Calculated properties

Crystal & Space group & System & Functional & Calculated smallest valence-to-conduction band gap at the same k-point [eV] \\
\hline
InAl7As7P & Cm & at 2 GPa & HSE06 & 2.076 \\